ωB97M-V//r2SCAN+rVV10 gives the reaction SiH3Cl → SiH3* + Cl* on dehydrated amorphous SiO₂ with 1.4 free OH groups per nm² and strained, exposed Si atoms (slab cell with a surface area of 1.45 nm²) (remark: r2SCAN+rVV10 missed its lab check on barriers; one patch of a glass that a learned potential made; the slab has a lower form) an E_a from the adsorbed state of 0.69 eV and an apparent activation energy relative to the separated reactants of 0.15 eV.
HSE06-D3(BJ)//r2SCAN+rVV10 gives the etch step (*Si)2(*SiH)SiF + HCl(g) → (*Si)2SiClF + *SiH2 (HCl breaking the Si-Si dimer bond) on (2×1) Si(100) with H on every dimer atom, one each (A = 1.18 nm² per surface cell) (remark: r2SCAN+rVV10 missed its lab check on barriers) an intrinsic activation energy (relative to the adsorbed reactant) of 1.47 eV, an E_TS relative to the separated reactants of 1.22 eV, a reverse barrier of 2.28 eV and a largest cumulative energy rise between any state and a later one on the reaction pathway of 1.47 eV.